Calculated properties

Ti substituting for V in VRh3 [Pm-3m] (1 in 8) was studied in HISS, where its near-Fermi-level density of states (DOS, window half-width ≈ 0.4 eV) equals 0.372 states/eV per atom. Within r2SCAN, the (11-20) surface of Nb4InB2P [P-6m2] (8.2 Å film) is found to have an avg. NN distance r_NN of 2.331 Å, a slab thickness between the outermost nuclei of 7.003 Å and a smallest interatomic separation of 2.162 Å.